## Pt₈Hf (I4/mmm, tetragonal)
GFN1-xTB (tight binding) results
minimum optical phonon frequency ω_min at the Γ point (imaginary modes negative): 61.04 1/cm